Simulation summary

[r2SCAN+rVV10] a shorted capacitor of polar (Pca21) Hf0.5Zr0.5O2 (111) between Rh(111) electrodes, 6 cation planes thick, ordered alloy, fcc Rh strained to fit the film, abrupt single-domain model, polarization counted from cubic fluorite, with 1/2 O added and 1/2 H added for each outermost cation at its top interface, polarized away from the top interface, at the interface that the polarization points away from (remark: not checked against measurements): areal density of O-H bonds = 4.4 per nm², shortest length of O-H bonds = 0.98 Å, mean length of O-H bonds = 0.99 Å
[one-shot HSE06 on r2SCAN+rVV10 orbitals and geometries] slab model of the orthorhombic Pca21 ZrO2 (001) surface (free-standing, 6 cation layers), polar axis c, 1×2 cell, 2 OH⁻ on the positive face and 2 H⁺ on the negative face, doped with 1 Hf for Zr per 53 Å² cell, dopants in the middle layers (remark: not checked against measurements; sensitive to the arrangement of H; the k-mesh can miss a band edge): ionization energy I at the face with positive polarization charge = 7.56 eV, ionisation energy at the polarisation's negative face = 6.63 eV, electron affinity of the positive polar surface = 2.22 eV, electron affinity (negative polarization face) = 1.29 eV, theoretical VBM–CBM gap (counting any surface states) = 5.33 eV
[r²SCAN] phosphorus segregated at the Cu(111)∥C-terminated 3C-SiC(-1-1-1) coincidence interface, areal solute density 1/0.72 nm⁻², commensurate 13:9 surface cells, θ = 13.9°, ε(SiC) = -1.4%, -1.4% (remark: this method missed its lab check; an idealized interface, with no sites tried inside the SiC; includes a transfer of charge that parted faces wouldn't have): ΔW_sep per solute atom (Rice-Wang), solute on the SiC fracture surface, negative for embrittlement = -0.87 eV, change in interfacial work of separation ΔW_sep per area, solute on the SiC side after fracture = -0.19 J/m²
[r2SCAN+rVV10] SiMe2(NMe2)2 adsorbed on hydroxylated β-Ga2O3(010), with 5.8 terminal OH and 5.8 bridging OH per nm², coverage 0.73 × 10¹⁴ cm⁻², molecular state (remark: not checked against measurements): E_ad (negative values indicate attraction to the surface) = -1.04 eV